First-principles data

Hf-In-Ga compound Hf$_2$In$_4$Ga in P4/mbm
functional: r²SCAN
per-atom electron population of the occupied Hf(5d) states: 3.2
E$_F$-referenced center of mass of the occupied Hf 5d partial DOS: -1.98 eV
per-atom electron population of the occupied In(5s) states: 1.0
E$_F$-referenced center of mass of the occupied In 5s partial DOS: -5.80 eV
per-atom electron population of the occupied In(5p) states: 2.0
E$_F$-referenced center of mass of the occupied In 5p partial DOS: -3.11 eV

NbCrGaC in P-3m1
functional: r²SCAN
per-atom electron population of the occupied Nb(4d) states: 4.1
E$_F$-referenced center of mass of the occupied Nb 4d partial DOS: -3.28 eV
per-atom electron population of the occupied Cr(3d) states: 4.9
E$_F$-referenced center of mass of the occupied Cr 3d partial DOS: -2.41 eV
per-atom electron population of the occupied Ga(4s) states: 1.2
E$_F$-referenced center of mass of the occupied Ga 4s partial DOS: -6.23 eV

Sc-Zr compound ScZr$_8$ in I4/mmm
functional: r²SCAN
per-atom electron population of the occupied Sc(3d) states: 1.7
E$_F$-referenced center of mass of the occupied Sc 3d partial DOS: -1.17 eV
per-atom electron population of the occupied Zr(4d) states: 3.1
E$_F$-referenced center of mass of the occupied Zr 4d partial DOS: -1.36 eV

C7H5NOS in P-1
functional: r2SCAN+rVV10
per-atom electron population of the occupied N(2p) states: 3.7
centroid of the occupied N 2p PDOS (E$_{VBM}$ = 0): -5.77 eV
per-atom electron population of the occupied S(3p) states: 3.6
centroid of the occupied S 3p PDOS (E$_{VBM}$ = 0): -3.87 eV

Pd-Cu compound Pd$_5$Cu$_3$ in Cmmm
functional: r²SCAN
per-atom electron population of the occupied Pd(4d) states: 9.4
E$_F$-referenced center of mass of the occupied Pd 4d partial DOS: -2.62 eV
per-atom electron population of the occupied Cu(3d) states: 9.8
E$_F$-referenced center of mass of the occupied Cu 3d partial DOS: -2.14 eV

BaAg2SnTeS3 in P1
functional: r2SCAN+rVV10
per-atom electron population of the occupied Ag(4d) states: 9.8
centroid of the occupied Ag 4d PDOS (E$_{VBM}$ = 0): -4.21 eV
per-atom electron population of the occupied Ba(5p) states: 6.0
centroid of the occupied Ba 5p PDOS (E$_{VBM}$ = 0): -13.64 eV
per-atom electron population of the occupied Sn(5s) states: 1.2
centroid of the occupied Sn 5s PDOS (E$_{VBM}$ = 0): -9.33 eV

calcium tantalum tungsten nitride (Ca$_3$Ta$_3$WN$_8$) in R-3m
functional: r²SCAN
per-atom electron population of the occupied Ta(5d) states: 2.8
E$_F$-referenced center of mass of the occupied Ta 5d partial DOS: -5.09 eV
per-atom electron population of the occupied W(5d) states: 3.7
E$_F$-referenced center of mass of the occupied W 5d partial DOS: -5.09 eV
per-atom electron population of the occupied N(2p) states: 4.3
E$_F$-referenced center of mass of the occupied N 2p partial DOS: -4.64 eV

Pb$_6$SeS$_5$ in C2/m
functional: r2SCAN+rVV10
per-atom electron population of the occupied Pb(6s) states: 1.9
centroid of the occupied Pb 6s PDOS (E$_{VBM}$ = 0): -7.48 eV
per-atom electron population of the occupied Pb(6p) states: 1.5
per-atom electron population of the occupied Se(4p) states: 4.6
centroid of the occupied Se 4p PDOS (E$_{VBM}$ = 0): -2.57 eV
per-atom electron population of the occupied S(3p) states: 4.7

chromium tantalum selenide (CrTaSe$_5$) in P2$_1$/m
functional: r2SCAN+rVV10
per-atom electron population of the occupied Cr(3d) states: 4.8
E$_F$-referenced center of mass of the occupied Cr 3d partial DOS: -2.14 eV
per-atom electron population of the occupied Ta(5d) states: 3.8
per-atom electron population of the occupied Se(4p) states: 4.3
E$_F$-referenced center of mass of the occupied Se 4p partial DOS: -3.52 eV

yttrium gold silicide (Y$_5$Au$_2$Si$_2$) in Cmce
functional: r²SCAN
per-atom electron population of the occupied Y(4d) states: 2.1
E$_F$-referenced center of mass of the occupied Y 4d partial DOS: -2.05 eV
per-atom electron population of the occupied Au(5d) states: 9.5
E$_F$-referenced center of mass of the occupied Au 5d partial DOS: -5.01 eV
per-atom electron population of the occupied Si(3p) states: 3.2
E$_F$-referenced center of mass of the occupied Si 3p partial DOS: -2.39 eV

lanthanum gold oxide (La$_3$AuO) in Pnma
functional: r2SCAN+rVV10
per-atom electron population of the occupied La(5d) states: 2.1
E$_F$-referenced center of mass of the occupied La 5d partial DOS: -1.96 eV
per-atom electron population of the occupied La(4f) states: 0.2
E$_F$-referenced center of mass of the occupied La 4f partial DOS: -2.49 eV
per-atom electron population of the occupied Au(5d) states: 9.4
E$_F$-referenced center of mass of the occupied Au 5d partial DOS: -5.10 eV

MnPd4Sb in C2/m
functional: r²SCAN
per-atom electron population of the occupied Sb(5p) states: 3.3
E$_F$-referenced center of mass of the occupied Sb 5p partial DOS: -4.69 eV

C$_{30}$H$_{22}$Co$_2$N$_4$O$_{10}$ in P-1
functional: r2SCAN+rVV10
per-atom electron population of the occupied N(2p) states: 3.4
centroid of the occupied N 2p PDOS (E$_{VBM}$ = 0): -5.22 eV
per-atom electron population of the occupied H(1s) states: 0.6
centroid of the occupied H 1s PDOS (E$_{VBM}$ = 0): -6.85 eV
per-atom electron population of the occupied Co(3d) states: 7.2
centroid of the occupied Co 3d PDOS (E$_{VBM}$ = 0): -1.77 eV

Ca-Ag-In compound CaAgIn$_2$ in Cmcm
functional: r²SCAN
per-atom electron population of the occupied Ag(4d) states: 9.8
E$_F$-referenced center of mass of the occupied Ag 4d partial DOS: -5.36 eV
per-atom electron population of the occupied In(5s) states: 1.3
E$_F$-referenced center of mass of the occupied In 5s partial DOS: -5.70 eV
per-atom electron population of the occupied In(5p) states: 2.6
E$_F$-referenced center of mass of the occupied In 5p partial DOS: -2.59 eV

InKAs$_2$O$_7$ in P-1
functional: r²SCAN
per-atom electron population of the occupied K(3p) states: 6.0
centroid of the occupied K 3p PDOS (E$_{VBM}$ = 0): -10.72 eV
per-atom electron population of the occupied In(5s) states: 0.5
centroid of the occupied In 5s PDOS (E$_{VBM}$ = 0): -5.29 eV
per-atom electron population of the occupied In(5p) states: 0.7
centroid of the occupied In 5p PDOS (E$_{VBM}$ = 0): -3.64 eV

GeTe$_2$ in Ibam
functional: r2SCAN+rVV10
per-atom electron population of the occupied Ge(4s) states: 1.4
E$_F$-referenced center of mass of the occupied Ge 4s partial DOS: -9.08 eV
per-atom electron population of the occupied Ge(4p) states: 2.4
per-atom electron population of the occupied Te(5s) states: 1.8
E$_F$-referenced center of mass of the occupied Te 5s partial DOS: -10.57 eV
per-atom electron population of the occupied Te(5p) states: 4.2

TaV3Ga2 in C2/m
functional: r²SCAN
per-atom electron population of the occupied Ta(5d) states: 4.1
E$_F$-referenced center of mass of the occupied Ta 5d partial DOS: -2.16 eV
per-atom electron population of the occupied V(3d) states: 3.9
E$_F$-referenced center of mass of the occupied V 3d partial DOS: -1.46 eV
per-atom electron population of the occupied Ga(4s) states: 1.1
E$_F$-referenced center of mass of the occupied Ga 4s partial DOS: -7.22 eV

Ca-Mn-Ir-Ga compound Ca$_2$MnIr$_3$Ga$_4$ in P-4m2
functional: r²SCAN
per-atom electron population of the occupied Mn(3d) states: 5.5
E$_F$-referenced center of mass of the occupied Mn 3d partial DOS: -3.18 eV
per-atom electron population of the occupied Ir(5d) states: 8.3
E$_F$-referenced center of mass of the occupied Ir 5d partial DOS: -2.54 eV
per-atom electron population of the occupied Ga(4s) states: 1.3
E$_F$-referenced center of mass of the occupied Ga 4s partial DOS: -6.93 eV

Fe3Ni2 in P4/mmm
functional: r²SCAN
per-atom electron population of the occupied Fe(3d) states: 6.7
E$_F$-referenced center of mass of the occupied Fe 3d partial DOS: -2.86 eV
per-atom electron population of the occupied Ni(3d) states: 8.8
E$_F$-referenced center of mass of the occupied Ni 3d partial DOS: -2.33 eV

CuCm$_2$(SO$_4$)$_2$(TeO$_3$)$_2$ in P-1
functional: r2SCAN+U
per-atom electron population of the occupied Te(5s) states: 1.4
centroid of the occupied Te 5s PDOS (E$_{VBM}$ = 0): -8.06 eV
per-atom electron population of the occupied Te(5p) states: 1.9
centroid of the occupied Te 5p PDOS (E$_{VBM}$ = 0): -4.09 eV
per-atom electron population of the occupied S(3p) states: 1.2
centroid of the occupied S 3p PDOS (E$_{VBM}$ = 0): -6.61 eV

Y-Rh-In compound YRh$_2$In in P4/mmm
functional: r²SCAN
per-atom electron population of the occupied In(5p) states: 2.1
E$_F$-referenced center of mass of the occupied In 5p partial DOS: -3.19 eV

C$_{10}$H$_{12}$ClNO$_2$ in P-1
functional: r2SCAN+rVV10
per-atom electron population of the occupied N(2p) states: 3.7
centroid of the occupied N 2p PDOS (E$_{VBM}$ = 0): -5.64 eV
per-atom electron population of the occupied Cl(3p) states: 5.1
centroid of the occupied Cl 3p PDOS (E$_{VBM}$ = 0): -3.79 eV

Ta$_2$Rb$_3$AsS$_{11}$ in Cc
functional: r2SCAN+rVV10
per-atom electron population of the occupied Rb(4p) states: 6.0
centroid of the occupied Rb 4p PDOS (E$_{VBM}$ = 0): -10.12 eV
per-atom electron population of the occupied Ta(5d) states: 3.7
per-atom electron population of the occupied As(4s) states: 1.7
centroid of the occupied As 4s PDOS (E$_{VBM}$ = 0): -10.49 eV
per-atom electron population of the occupied As(4p) states: 2.8

Pd-Cu-Ga compound PdCu$_5$Ga$_2$ in Pbam
functional: r²SCAN
per-atom electron population of the occupied Pd(4d) states: 9.4
E$_F$-referenced center of mass of the occupied Pd 4d partial DOS: -3.70 eV
per-atom electron population of the occupied Cu(3d) states: 9.7
E$_F$-referenced center of mass of the occupied Cu 3d partial DOS: -3.31 eV
per-atom electron population of the occupied Ga(4s) states: 1.3
E$_F$-referenced center of mass of the occupied Ga 4s partial DOS: -7.17 eV